* Ca2Y2AgAuTe6 (Amm2), -2% biaxial strain in the (001) plane: PET-OMat-S+D3(BJ) (machine-learned potential) energy relative to the unstrained structure 5.325 meV per atom, average of the two in-plane principal stresses (tension taken as positive) -1.552 GPa
* trigonal CsK2ScP2O8 (P-3m1, trigonal), [11-20] axis strained uniaxially by +1.2%: PBEsol energy relative to the unstrained structure 0.836 meV per atom, uniaxial tensile stress (negative in compression) 1.535 GPa
* tetragonal ordered Ga0.75Al0.25P (P-4m2, tetragonal), ε_biax = +1.5% in the (001) plane, all other strains zero: BEEF-vdW energy relative to the unstrained structure 4.492 meV per atom, average of the two in-plane principal stresses (tension taken as positive) 2.492 GPa
* monoclinic ZrMo2O8 (zirconium molybdate) (C2/m, monoclinic), sheared by +3.38% between the [100] and [010] axes: PET-OMat-S+D3(BJ) (machine-learned potential) energy relative to the unstrained structure 2.267 meV per atom, stress in shear 1.336 GPa
* orthorhombic Cs2AgAs (Cmcm, orthorhombic), +3% (001) biaxial strain: PET-OMAD-S (machine-learned potential) energy relative to the unstrained structure 6.452 meV per atom, average of the two in-plane principal stresses (tension taken as positive) 0.926 GPa
* rhombohedral Bi2ScAlO6 (R3, rhombohedral), +1.5% (0001) biaxial strain: r²SCAN+D3(BJ) energy relative to the unstrained structure 5.685 meV per atom, average of the two in-plane principal stresses (tension taken as positive) 4.855 GPa
* rhombohedral AuBiS2 (R-3m, rhombohedral), -0.75% (0001) biaxial strain: PBEsol energy relative to the unstrained structure 0.440 meV per atom, average of the two in-plane principal stresses (tension taken as positive) -0.337 GPa
* orthorhombic SrHfO3 (strontium hafnate) (Cmcm, orthorhombic), +1.5% (001) biaxial strain: optB88-vdW energy relative to the unstrained structure 5.511 meV per atom, average of the two in-plane principal stresses (tension taken as positive) 4.192 GPa
* tetragonal Cu2MnSiSe4 (I-42m, tetragonal), +0.8% (001) biaxial strain: SevenNet-0 (machine-learned potential) energy relative to the unstrained structure 0.495 meV per atom, average of the two in-plane principal stresses (tension taken as positive) 0.453 GPa
* fergusonite lanthanum niobate (C2/c, monoclinic), -2% (010) biaxial strain: PBEsol energy relative to the unstrained structure 9.426 meV per atom, average of the two in-plane principal stresses (tension taken as positive) -5.660 GPa
* hexagonal ZnTe (zinc telluride) (P6422, hexagonal), sheared by +4.5% between the [0001] and [1-100] axes: PET-OMAD-S (machine-learned potential) energy relative to the unstrained structure 4.802 meV per atom, stress in shear 1.339 GPa
* Rb2Ag2SeTe (P-6m2), -3% biaxial strain in the (10-10) plane, other dimensions held: r2SCAN energy relative to the unstrained structure 12.26 meV per atom, average of the two in-plane principal stresses (tension taken as positive) -2.186 GPa
* rhombohedral ordered Cd0.2Zn0.8Se0.8Te0.2 (R3m, rhombohedral), +0.8% (11-20) biaxial strain: r2SCAN energy relative to the unstrained structure 1.078 meV per atom, average of the two in-plane principal stresses (tension taken as positive) 0.862 GPa
* Ba4As2HBr (R-3m), -1.5% biaxial strain in the (0001) plane: SevenNet-0 (machine-learned potential) (remark: doubtful: it relaxed to a cell whose proportions differ from the given one's by over 8%) energy relative to the unstrained structure 2.051 meV per atom, average of the two in-plane principal stresses (tension taken as positive) -0.622 GPa
* SnSi2Ge3 (Cm), -1% biaxial strain in the (001) plane: PBEsol energy relative to the unstrained structure 2.102 meV per atom, average of the two in-plane principal stresses (tension taken as positive) -1.452 GPa
* triclinic Sr4ZrPb3O12 (P-1, triclinic), +1.6% (010) biaxial strain: PBEsol energy relative to the unstrained structure 4.775 meV per atom, average of the two in-plane principal stresses (tension taken as positive) 3.258 GPa
* rhombohedral ordered CoPSe0.25S0.75 (R3, rhombohedral), -1.2% (10-10) biaxial strain: PBEsol energy relative to the unstrained structure 4.552 meV per atom, average of the two in-plane principal stresses (tension taken as positive) -4.761 GPa
* wurtzite magnesium selenide, [11-20] axis strained uniaxially by +1.5%: SevenNet-0+D3(BJ) (machine-learned potential) energy relative to the unstrained structure 0.787 meV per atom, uniaxial tensile stress (negative in compression) 0.661 GPa
* rhombohedral CaSnO3 (calcium stannate) (R-3, rhombohedral), -2% (0001) biaxial strain: r2SCAN energy relative to the unstrained structure 10.57 meV per atom, average of the two in-plane principal stresses (tension taken as positive) -6.415 GPa
* cubic ordered MgS0.25Se0.75 (Pm-3m, cubic), -1.5% [001] uniaxial strain, lateral dimensions fixed: PBEsol energy relative to the unstrained structure 1.966 meV per atom, uniaxial tensile stress (negative in compression) -2.168 GPa
* rhombohedral CdCN2 (cadmium cyanamide) (R-3m, rhombohedral), -0.5% (0001) biaxial strain: rev-vdW-DF2 energy relative to the unstrained structure 0.264 meV per atom, average of the two in-plane principal stresses (tension taken as positive) -0.630 GPa
* tetragonal Cu2PS4 (I-42m, tetragonal), +2.4% (001) biaxial strain: SevenNet-l3i5 (machine-learned potential) energy relative to the unstrained structure 1.739 meV per atom, average of the two in-plane principal stresses (tension taken as positive) 0.620 GPa
* GaAlB2P4 (Amm2), -1% biaxial strain in the (001) plane: vdW-DF2 energy relative to the unstrained structure 2.158 meV per atom, average of the two in-plane principal stresses (tension taken as positive) -2.040 GPa
* tetragonal K2CaCdSb2 (P-4m2, tetragonal), [100] axis strained uniaxially by +1.2%: PBEsol energy relative to the unstrained structure 0.630 meV per atom, uniaxial tensile stress (negative in compression) 0.500 GPa
* tetragonal WMo8 (I4/mmm, tetragonal), ε_biax = +3.6% in the (100) plane, all other strains zero: PET-MAD-S 1.6 (machine-learned potential) energy relative to the unstrained structure 57.06 meV per atom, average of the two in-plane principal stresses (tension taken as positive) 16.13 GPa
* Sr3SSe2 (P-3m1), -0.5% uniaxial strain along [1-100]: optB86b-vdW energy relative to the unstrained structure 0.173 meV per atom, uniaxial tensile stress (negative in compression) -0.330 GPa
* InBiTa2O8 (P-1), -0.8% biaxial strain in the (001) plane: PBEsol energy relative to the unstrained structure 1.235 meV per atom, average of the two in-plane principal stresses (tension taken as positive) -1.954 GPa
* orthorhombic ZrGeO4 (zirconium germanate) (Cmmm, orthorhombic), -2.25% (010) biaxial strain: mBEEF energy relative to the unstrained structure 29.03 meV per atom, average of the two in-plane principal stresses (tension taken as positive) -16.44 GPa
* cubic AlB3N4 (P-43m, cubic), [110] axis strained uniaxially by -0.5%: GFN1-xTB (tight binding) energy relative to the unstrained structure 0.268 meV per atom, uniaxial tensile stress (negative in compression) -2.388 GPa
* rhombohedral SrCO3 (strontium carbonate) (R3m, rhombohedral), -1.5% (11-20) biaxial strain: MS0 energy relative to the unstrained structure 2.637 meV per atom, average of the two in-plane principal stresses (tension taken as positive) -1.793 GPa
* tetragonal ZrTe (zirconium monotelluride) (P4/nmm, tetragonal), +2.4% (001) biaxial strain: vdW-DF3-opt1 energy relative to the unstrained structure 16.08 meV per atom, average of the two in-plane principal stresses (tension taken as positive) 4.086 GPa
* triclinic Na2LiInBr2Cl4 (P1, triclinic), [100] axis strained uniaxially by -0.8%: PET-OMat-S (machine-learned potential) energy relative to the unstrained structure 0.153 meV per atom, uniaxial tensile stress (negative in compression) -0.218 GPa